DFT results

HSE06-D3(BJ)//r2SCAN+rVV10 run on Si(110) surface with each topmost Si atom bonded to one H atom, etch step (*Si)SiCl3 → *SiCl + SiCl2(g) (SiCl2 leaving; once the site has reacted with 2 HCl), 1.25 nm² cell (remark: its k-points omit Γ, so the gap may be too wide) finished: theoretical initial thin-slab band gap including surface states = 2.11 eV, highest occupied level of the slab relative to the vacuum level before reaction = -6.04 eV, slab LUMO energy vs. vacuum before the reaction step = -3.93 eV